layered Ruddlesden-Popper perovskite Sr2TiO4, I4/mmm phase under +1% (001) epitaxial strain, Ruddlesden-Popper aristotype axes chosen so that a ≤ b by DFT-PBEsol (remark: the same calculation in PBEsol on the r2SCAN+rVV10 structure missed its lab check) => ε_∞ along a 5.10, clamped-ion permittivity along the b axis 5.10, optical dielectric constant along the c axis 4.84